Simulation summary

Calculations on the gas-phase dissociative electron attachment e⁻ + Hf(SiH3)Cl3 → HfCl3 + SiH3⁻ with ωB97M-V//ωB97X-D3(BJ) (remark: not checked against measurements) yield a thermochemical onset at 0 K of 1.23 eV.
Calculations on an unsupported 5-cation-layer (111) slab cleaved from ferroelectric o-HfO2 (Pca21) (P ∥ c, 2 × (O → NH) per face, 45 Å² cell) with one-shot HSE06 on r2SCAN+rVV10 orbitals and geometries (remark: not checked against measurements; sensitive to the arrangement of H; the k-mesh can miss a band edge) yield an electron affinity E_vac − EC (bulk EC, surface with positive bound polarization charge) of -0.16 eV and an electron affinity from the bulk CBM at the negative polar surface of 1.33 eV.
With LC-ωPBE-D3(BJ)/SMD//B3LYP-D4, we obtain for the Si–N bond-breaking reaction between OH⁻ and Si(OH)2-NH in the Si3N4 model ring Si(OH)2NH(SiH2NH)2 under aqueous conditions (3 extra explicit H2O, [etchant] = 1 M, associative pathway) (remark: this method missed its lab check; the change with temperature is unreliable; ωB97M-V's Si-N barriers are far below those from measured etch rates) a log10 of the Eyring rate constant per bond (s⁻¹) at 80 °C and 1 M etchant of 2.8.
Calculations on Al(N(CH3)2)Cl2* → Al(N(CH3)2)Cl* + Cl* on the Al-terminated Al3Ta(110) surface with r2SCAN+rVV10//rev-vdW-DF2 (remark: this method puts whole depositions too far uphill) yield a ΔE_rxn (species adsorbed separately) of 0.58 eV.
With ωB97M-V//ωB97X-D3(BJ), we obtain for the gas-phase dissociation InCl2I⁻ → InClI + Cl⁻ (remark: not checked against measurements) a D(0 K) of 2.50 eV.
Calculations on Mo(CH3NCH2)(N(CH3)2) on Mo3Si(110) terminated by silicon with rev-vdW-DF2 yield a shortest molybdenum-molybdenum bond from adsorbate to surface of 2.36 Å, a shortest Mo-Si distance (adsorbate Mo, surface Si) of 2.65 Å, a shortest N-Si distance (adsorbate N, surface Si) of 1.87 Å, a Mo–C bond length in the adsorbate of 2.17 Å, a longest intra-adsorbate Mo-N bond length of 2.23 Å and a longest intra-adsorbate C-N bond length of 1.48 Å.
With PBEsol (partly with r2SCAN force constants) + T-matrix and Boltzmann transport, we obtain for phosphorus on the magnesium site (P_Mg) in cubic magnesium oxide (space group No. 225) (charge state +3, free-carrier scattering neglected) (remark: the same calculation in r2SCAN missed its lab check on dopants that give free carriers; the defect's scattering is probably a little low) a phonon thermal conductivity at 300 K and a defect density of 1 × 10¹⁷ cm⁻³ of 54.2 W/(m·K), a κL at 300 K with 1 × 10¹⁸ defects/cm³ of 54.0 W/(m·K), a lattice thermal conductivity κl (300 K, 1e19 defects/cm³) of 52.3 W/(m·K), a lattice thermal conductivity at 300 K for a defect concentration of 1 × 10²⁰ cm⁻³ of 42.0 W/(m·K) and a kL (300 K, defect conc. 1e21 cm⁻³) of 23.7 W/(m·K).
With r²SCAN, we obtain for an In atom (bonded to 5 O; 2.78 Å from the defect) at interstitial H (charge -1; as a hydroxyl; nearest metals In at 2.3 Å, In at 2.5 Å, Zn at 2.5 Å, In at 2.6 Å and In at 2.8 Å) in amorphous indium gallium zinc oxide with an atomic ratio of In:Ga:Zn = 4:2:3 (remark: such values missed their lab check, which had only other elements; a learned potential made the glass; metals trap two of the electrons, and in HSE06 such forms are almost never as stable as charge +1) a ¹¹⁵In C_Q of 343 MHz and an asymmetry parameter η of the electric field gradient tensor of 0.38.
With r2SCAN + Boltzmann transport with a constant mean free path, we obtain for ZrCo6Ge6 (space group P6/mmm) (r2SCAN structure) (remark: this method missed its lab check; the bands' parts of the mean Hall coefficient nearly cancel, so unequal scattering could change even its sign; so anisotropic that a polycrystal's value can lie far from the mean) a normal Hall coefficient at 295 K (low field along a, negative for n-type conduction) of 0.569 ×10⁻¹⁰ m³/C, a low-field ordinary Hall coefficient RH at 295 K for B ∥ c of 5.43 ×10⁻¹⁰ m³/C and a 295 K ordinary Hall coeff. (low field, avg. over directions, − for electrons, + for holes) of 2.19 ×10⁻¹⁰ m³/C.
With PBE0-D3(BJ)//ωB97X-D3(BJ), we obtain for the dissociation of an isolated ClOF molecule into ClF and O⁻ upon capture of a free electron (remark: not checked against measurements) a thermochemical onset at 0 K of 0.42 eV.
With r²SCAN, we obtain for tetragonal tungsten disilicide (space group No. 139) (C11b structure, (110)[1-11] shear at a constant hydrostatic pressure of 8 GPa, other stress components relaxed, stress and strain relative to the hydrostatic state) a relative change in shear-plane spacing at 21% shear strain of 2.9 %, a relative change in shear-plane spacing at 24.5% shear strain of 3.6 % and a relative change in shear-plane spacing at 28% shear strain of 4.4 %.
Calculations on the reaction O-H* + Ru(tmm)(CO)3 → O-Ru(CO)3(tmm·H)* (Ru(tmm)(CO)3 = tricarbonyl(trimethylenemethane)ruthenium) at a full inhibitor layer of trimethoxy(propyl)silane (bound by Si(nPr)(OMe)3 + H* → SiC5H13O2* + CH4O; 2.0 per nm²) on a-WO3 surface (4.1 OH nm⁻²) representing the native oxide of tungsten (surface cell area 1.46 nm²) with rev-vdW-DF2//r2SCAN+rVV10 (remark: not checked against measurements; a structure isn't fully relaxed; from a constrained structure, not a true saddle; one patch of a glass that a learned potential made; other bonds change too; the true top may be higher) yield an ETS relative to the separated reactants of 1.21 eV, an activation barrier from the adsorbed state of 1.70 eV and an ETS(inhibited) − ETS(uninhibited), each at its best site of 0.86 eV.
Calculations on Cl on O's site in amorphous InGaZnO4 (cooled at 270 K/ps) (at an O site originally bonded to Ga at 1.82 Å, Ga at 1.84 Å, In at 2.31 Å, Fermi level at the conduction band minimum, against ½Cl2 and ½O2) with HISS (remark: a learned potential made the glass; not checked against measurements; one site in one model; may include the glass's own relaxation) yield an E^f (q = +1) of 3.08 eV.
Calculations on a neutral P atom interacting with a neutral Sn atom in vacuum (putative electronic ground state) with scalar-relativistic r2SCAN yield a HOMO energy at 0.25 Å of -5.81 eV, a HOMO energy at 0.3 Å of -7.60 eV, a HOMO energy at 0.35 Å of -3.49 eV, a HOMO energy at 0.4 Å of -1.45 eV, a HOMO energy at 0.45 Å of -1.05 eV and a HOMO energy at 0.5 Å of -2.09 eV.
With B2GP-PLYP-D3(BJ)//ωB97X-D3(BJ), we obtain for free-electron attachment to vapor-phase CF3CH=CHF with dissociation into CHFCHCF2 and F⁻ (parent molecule: (E)-1,3,3,3-tetrafluoropropene) (remark: not checked against measurements) a thermochemical onset at 0 K of 1.57 eV.
Calculations on an interstitial tungsten atom (W_i) in CuAu-ordered GaAlAs2 (space group No. 115) (ordered alloy) with r2SCAN with HSE06 band edges (remark: a lower state may be missing; such peaks were too low in GaN) yield an emission maximum assuming radiative electron capture by a center of charge +1 of 0.80 eV.
Calculations on a surface Ru atom (bonded to H, 6 Al and 4 Ru, and to C of the adsorbate; 0.2 Å above the adsorbate-free surface's top heavy atom; one of 2 alike) beside reacted CoCp2 (split into C10H8Co (on Ru) and 2 × H (on Ru)) on bare RuAl (110) substrate (surface coverage 1.00 nm⁻²) with PBEsol ΔSCF on r2SCAN+rVV10 geometries (remark: its lab check passed, but had no case like this; its calibration, in a metal, may not carry over; other products may be lower) yield a Ru 3d5/2 BE (vs. EF, one-point calibration to experiment) of 279.09 eV.
With r2SCAN ΔSCF, we obtain for a W atom (bonded to 1 O at 2.25 Å, 8 W at 2.60 to 3.35 Å and 1 Hf at 3.37 Å; in the electrode's outer plane that the polarization points towards) in a stack of metal–insulator–metal stack of o-Hf0.5Zr0.5O2 with W(001) as both electrodes (remark: atoms' shifts narrowly missed their lab check; one small model of the interface) a W 4f7/2 BE (vs. EF, calibrated to one measured line) of 30.66 eV and a ΔBE (W 4f, vs. electrode-interior mean) of -0.30 eV.
With PBEsol, we obtain for ZnO(10-10)-supported Ru_5 (clean surface, wurtzite phase) (lowest-energy geometry found, no chemical reaction with the support) (remark: the same calculation in r2SCAN+rVV10 missed its lab check; rests on an intact structure that is metastable against reacting with the surface) a binding energy per atom relative to isolated adatoms (positive = bound) of 2.67 eV, a single-atom removal energy, referenced to an isolated adatom on the surface of 3.89 eV and an E_3 + E_2 − EN (adsorbed clusters, N the total number of atoms) of 4.11 eV.
With PBEsol on r2SCAN geometries, we obtain for slip by 1/2[1-10] on (111) in cubic nickel disilicide (space group No. 225) (glide-plane interlayer distance 1.58 Å, biaxially stretched by 2% parallel to the slip plane) (remark: not checked against measurements) an unstable stacking energy, atoms relaxed only perpendicular to the fault plane of 1171 mJ/m².
Calculations on amorphous solid Ta30Ti45N25 (generated by melt quenching) with PBEsol (remark: one sample is partly crystalline; a learned potential made the glass) yield a typical distance from each N atom to its closest N neighbor of 2.87 Å, a characteristic distance from N to its nearest Ta neighbour of 2.11 Å, a characteristic distance from N to its nearest Ti neighbour of 2.02 Å, a typical distance from each Ta atom to its closest Ta neighbor of 2.78 Å, a characteristic distance from Ta to its nearest Ti neighbour of 2.76 Å and a typical distance from each Ti atom to its closest Ti neighbor of 2.71 Å.
Calculations on ZrO2 in the polar orthorhombic Pca2_1 structure with Al replacing 6.25% and Ge replacing 3.12% of the cations, charge-balanced by vacancies on 1.56% of the O sites (σ = 0, Zr29Al2GeO63 SQS (one configuration), homogeneous P reversal through P4_2/nmc) with r2SCAN+rVV10 (remark: not checked against measurements; the polar phase is strongly distorted; the reversed state isn't stable) yield an activation energy to reach the tetragonal phase of 4.8 meV per formula unit.
With r2SCAN+rVV10, we obtain for an O atom (in CH3OS; bonded to S, and to Mo of the surface) of reacted MeSO3H (split into CH3OS (on Mo), O (on Mo) and OH (on Mo)) on bare Mo(110) (coverage 0.89 per nm²) (remark: other products may be lower) a d_O-S of 1.60 Å, an adsorbate–surface O–Mo bond length of 2.13 Å and a height h above the top non-H atom of the adsorbate-free slab of 2.1 Å.
Calculations on a hydrogen–hydrogen defect pair (H_i–H_i) in cubic cuprous oxide (space group No. 224) (charge 0, C1 symmetry, local vibrational mode: the 6th highest of 6 found about its light atoms, mostly of atoms other than the defect's H and H, in a phonon gap) with r²SCAN (remark: the structure may be metastable in r2SCAN; the defect has a further local mode, which wasn't calculated) yield a fraction of the mode's kinetic energy on one O atom 0.98 Å from the defect H atom of 0.51, a fractional contribution of a nearby copper atom to the kinetic energy of the mode (greater of 2 such contributions) of 0.20, a fraction of the mode's kinetic energy on a nearby Cu atom (smaller contribution of 2 such atoms) of 0.05, a fraction of the mode's kinetic energy on a nearby O atom of 0.05 and a fractional contribution to the mode kinetic energy from the defect's hydrogen closest to oxygen of 0.04.